* rhombohedral Mg$_{4}$SnB$_{2}$ (No. 160): DFT (r2SCAN) enthalpy of formation -0.12 eV per atom
* monoclinic Mn$_{2}$WO$_{7}$ (No. 14): r2SCAN+U+rVV10 enthalpy of formation -1.94 eV per atom
* orthorhombic SrB$_{4}$O$_{7}$ (No. 62): hybrid DFT (HSE06) enthalpy of formation -2.72 eV per atom; vs observed: SrB4O7 (orthorhombic, Pmn21): formation enthalpy -3332.6 kJ/mol (298 K)
* orthorhombic Ga$_{2}$Te$_{3}$ (No. 44): DFT (r2SCAN) enthalpy of formation -0.39 eV per atom; vs observed: Ga2Te3 (α, F-43m): formation enthalpy -239 kJ/mol